Na2HCl (space group R-3m), +3% biaxial strain in the (0001) plane
functional: revTPSS
energy relative to the unstrained structure: 4.309 meV atom⁻¹
⟨σ<sub>∥</sub>⟩ (tension positive): 1.317 GPa

orthorhombic CsTlBrF<sub>2</sub> (space group Imm2, #44), +1% axial strain in the [001] direction
functional: PBE
energy relative to the unstrained structure: 0.147 meV atom⁻¹
axial stress under uniaxial loading (tensile positive): 0.175 GPa

monoclinic Sn<sub>5</sub>Ge<sub>11</sub> (space group Pm, #6), biaxial ε<sub>∥</sub> = +0.8%, (001) plane
functional: GFN1-xTB (tight binding)
energy relative to the unstrained structure: 1.068 meV atom⁻¹
⟨σ<sub>∥</sub>⟩ (tension positive): 0.753 GPa

8H-SiC (space group P63mc), +1.6% uniaxial strain along [1-100]
functional: Tersoff (force field)
energy relative to the unstrained structure: 3.968 meV atom⁻¹
axial stress under uniaxial loading (tensile positive): 7.849 GPa

Cd4S2SeTe (space group P3m1), +1.2% shear strain between [0001] and [1-100]
functional: MACE-MPA-0 (machine-learned potential)
energy relative to the unstrained structure: 0.160 meV atom⁻¹
shear stress σ<sub>s</sub>: 0.143 GPa

trigonal InGa<sub>2</sub>PAs<sub>2</sub> (space group P3m1, #156), +3% axial strain in the [11-20] direction
functional: GFN1-xTB (tight binding)
energy relative to the unstrained structure: 4.645 meV atom⁻¹
axial stress under uniaxial loading (tensile positive): 2.040 GPa

B2PN, sheet, +3% biaxial strain in its plane
functional: GFN1-xTB (tight binding)
energy relative to the unstrained structure: 47.05 meV atom⁻¹
mean in-plane 2D stress (positive = tensile): 6.454 N/m

trigonal NbW<sub>3</sub>CrN<sub>5</sub> (space group P3m1, #156), -1.5% biaxial strain parallel to (0001), zero out-of-plane strain
functional: PET-OMat-S (machine-learned potential)
energy relative to the unstrained structure: 10.20 meV atom⁻¹
⟨σ<sub>∥</sub>⟩ (tension positive): -11.00 GPa

rock salt tin antimonide, +2% uniaxial deformation along [111], cell otherwise fixed
functional: LDA
energy relative to the unstrained structure: 2.817 meV atom⁻¹
axial stress under uniaxial loading (tensile positive): 1.535 GPa

orthorhombic SiGe (space group Pmm2, #25), biaxial ε<sub>∥</sub> = -1.5%, (001) plane
functional: GFN1-xTB (tight binding)
energy relative to the unstrained structure: 3.872 meV atom⁻¹
⟨σ<sub>∥</sub>⟩ (tension positive): -1.768 GPa

cadmoselite (cadmium selenide), sheared by +1.5% between the [11-20] and [1-100] axes
functional: PBEsol
energy relative to the unstrained structure: 0.264 meV atom⁻¹
shear stress σ<sub>s</sub>: 0.198 GPa

ruthenium metal, biaxial ε<sub>∥</sub> = -1%, (0001) plane
functional: optB88-vdW
remark: doubtful
energy relative to the unstrained structure: 5.443 meV atom⁻¹

tetragonal tungsten(VI) oxide (space group P-42<sub>1</sub>m, #113), biaxial ε<sub>∥</sub> = -1.2%, (001) plane
functional: r2SCAN
energy relative to the unstrained structure: 3.552 meV atom⁻¹
⟨σ<sub>∥</sub>⟩ (tension positive): -3.446 GPa

cinnabar-type mercuric selenide, +4.5% biaxial strain parallel to (10-10), zero out-of-plane strain
functional: PBEsol
energy relative to the unstrained structure: 18.07 meV atom⁻¹
⟨σ<sub>∥</sub>⟩ (tension positive): 2.043 GPa

InGaAl2O6 (space group Cm), +0.5% uniaxial strain along [100]
functional: PBE
energy relative to the unstrained structure: 0.065 meV atom⁻¹
axial stress under uniaxial loading (tensile positive): 0.512 GPa

silicon-XII, biaxial ε<sub>∥</sub> = -1%, (0001) plane
functional: SCC-DFTB (tight binding)
energy relative to the unstrained structure: 2.401 meV atom⁻¹
⟨σ<sub>∥</sub>⟩ (tension positive): -2.128 GPa